formula  system  method  remark  result
Cu (111) in contact with Mg-ended cubic perovskite-structured KMgF3 (001)  -  r²SCAN+rVV10  -  metal–substrate distance 2.69 Å
a-SiO2/largely crystalline HfO2 with a layer of TmO_x at an areal cation density of 3.6×10¹⁴/cm²  -  DFT-r2SCAN  a learned potential made the glass; this method failed its lab check  ΔVth -0.012 V; thickness gain 1.276 Å; per-cation energy referenced to the corresponding crystalline oxide 0.211 eV
CuTe (001)/cubic C (100) contact  -  r²SCAN+rVV10 with HSE06 band edges  this method failed a lab check: a barrier's change between two metals on one substrate  n-type Schottky barrier height 3.81 eV; p-type Schottky barrier height 1.49 eV
RuAl (110) in contact with MnP-structured PtSi (210)  -  r²SCAN+rVV10  -  metal–substrate distance 1.74 Å
TaSn2 contact on ZnSe (001)  -  DFT-r2SCAN  -  interface energy 0.67 J/m^2
GdNbO4 (110)/TiNb3O6 (11-20) junction  -  r²SCAN+rVV10 with HSE06 band edges  4f levels left out  valence band discontinuity ΔEv (positive if higher in the film) -1.74 eV; conduction band discontinuity ΔEc (positive if higher in the film) 2.10 eV
a-ZrO2 covered by crystalline W3Zr, with 4.5 O/nm² at the interface  -  DFT-r2SCAN  a learned potential made the glass; this method failed its lab check  effective metal work function 3.634 eV
Fm-3m Co2FeSi(110) on R3c BiFeO3(11-20)  -  r²SCAN+rVV10  this method failed a lab check: work of separation  interfacial work of separation 1.92 J/m^2
CuZn (110) in contact with olivine-structured BeAl2O4 (100)  -  r²SCAN+rVV10 with HSE06 band edges  -  n-type Schottky barrier height 4.39 eV
a-Hf0.7Zr0.3O1.45N0.36 on GaN  -  dielectric-dependent PBE0  a learned potential made the glass  calculated Eg of the dielectric 4.464 eV
Fe3Al (110) deposited on AlGaAs2 (100) [zincblende (110)]  -  r²SCAN+rVV10  this method failed a lab check: work of separation  interfacial work of separation 2.30 J/m^2
CuAu(101) on MgSiN2(100) (β-NaFeO2 structure)  -  r²SCAN+rVV10  -  metal–substrate distance 2.15 Å
TiN (001) in contact with Sr-ended orthorhombic perovskite-structured SrHfO3 (010)  -  r²SCAN+rVV10 with HSE06 band edges  -  n-type Schottky barrier height 1.04 eV
Bi in place of Ge at the interface of GaAs on Ge(001)  1.55×10¹⁴ per cm²  DFT-HSE06  -  relative energy when substituting for Ge in the bulk-like region of Ge (main interface site = 0) 0.06 eV; E(Ge site, 3rd atomic layer of Ge) − E(main interface site) 0.02 eV; ΔE vs. main interface site (Ge site, atomic layer 1 of Ge) 0.00 eV
Rh(111) on Y2O3(110) (bixbyite structure)  -  r²SCAN+rVV10  -  metal–substrate distance 2.32 Å
Ni2Si (101) deposited on GaP (110)  -  r²SCAN+rVV10  -  closest atomic contact across the interface 2.17 Å; interface dipole barrier 0.26 eV